Within DFT-r2SCAN, the (001) facet of Ru2Si (space group C2/m) (21.7 Å slab) is found to have a work function of 4.6 eV.

A slab cut parallel to the (010) plane of barium silicide (BaSi2) (ca. 8 Å thick, outermost barium exchanged for calcium) was studied in SCAN+rVV10, where its work function equals 3.7 eV.

Within DFT-r2SCAN, the (11-20) facet of CoCu6Al (space group R-3m) (10.1 Å slab) (remark: doubtful) is found to have a work function of 4.8 eV.

The (0001) surface of Fe2Ga3 (space group P-3m1) (9.8 Å film) was studied in DFT-HSE06, where its work function equals 4.7 eV.

Within DFT-PBEsol, the (10-10) facet of VAl5 (space group P6322) (8.4 Å slab) is found to have a work function of 4.0 eV.

Within MS-B86bl, the (110) facet of MgAg8Sn2 (space group C2/m) (7.9 Å slab) is found to have a work function of 4.0 eV.

Within DFT-HSE06, a slab cut parallel to the (110) plane of ZrAu2Ga (slab thickness of about 9 Å) (remark: doubtful: this k-mesh is coarse for a metal) is found to have a work function of 4.7 eV.

The (11-20) facet of SrMg2Zn2In2 (space group R-3m) (11.5 Å slab) was studied in GAM, where its work function equals 3.6 eV.

Within DFT-r2SCAN, the (101) facet of La2PdGa10 (space group I4/mmm) (8.6 Å slab) is found to have a work function of 4.2 eV.

The (010) facet of Hf2CuGe (space group P21/m) (5.6 Å slab) was studied in DFT-HSE06, where its work function equals 3.8 eV.

Within DFT-PBEsol, the (010) surface of BaCaSn (space group Pnma) (7.9 Å film) is found to have a work function of 3.1 eV.

Within vdW-DF-C09, the (11-20) facet of MgLaNi2Ga2 (space group P-3m1) (4.2 Å slab) is found to have a work function of 3.4 eV.

Within DFT-HSE06, a slab cut parallel to the (100) plane of YFe4Ge2 (ca. 7 Å thick, outermost germanium exchanged for silicon) (remark: doubtful) is found to have a work function of 4.6 eV.

A slab cut parallel to the (10-10) plane of Ca6AuSb2 (≈14-Å-thick layer with the outermost Ca substituted by La, indices in the ordered crystal's lattice basis) was studied in v2-sregTM, where its work function equals 2.8 eV.

Within DFT-PBEsol, the (100) surface of Co2WSi2 (space group I4/mmm) (3.5 Å film) is found to have a work function of 4.7 eV.

The (11-20) facet of TiTaAlN (space group P-6m2) (4.5 Å slab) was studied in r2SCAN+SOC, where its work function equals 3.7 eV.

A slab cut parallel to the (11-20) plane of Pd2AsTe (ca. 8 Å thick, outermost tellurium exchanged for sulfur) was studied in HSE12s, where its work function equals 5.2 eV.

The (110) facet of SrPt2In3 (space group Cmcm) (13.5 Å slab) was studied in DFT-r2SCAN, where its work function equals 2.6 eV.

The (10-11) facet of BaCa2Mg2Sn2 (space group R-3m) (8.7 Å slab) was studied in DFT-PBEsol, where its work function equals 3.1 eV.

The (010) facet of Ru3CuAl8 (space group Immm) (12.5 Å slab) was studied in AM05, where its work function equals 3.2 eV.

Within DFT-PBEsol, the (110) surface of Ba2Pt3 (space group Cmce) (9.7 Å film) is found to have a work function of 3.0 eV.

A slab cut parallel to the (001) plane of MgScPt (≈8-Å-thick layer with the outermost Sc substituted by Hf, indices in the ordered crystal's lattice basis) was studied in BLYP, where its work function equals 3.5 eV.

Within SG4, the (100) surface of ZrMo4 (space group I4/m) (10.7 Å film) is found to have a work function of 4.2 eV.

Within r2SCAN+SOC, the (101) facet of La2Pd2Sn (space group P4/mbm) (12.2 Å slab) is found to have a work function of 2.9 eV.